Calculated properties

compound & space group & method & remark & energy of mixing from PdIn3 and PdCd3 in the Cmcm structure [meV/atom] \\
\hline
Pd$_2$CdIn$_5$ & Amm2 & PBEsol & doubtful: the cell and its end members may not have kept one structure & -4.556 \\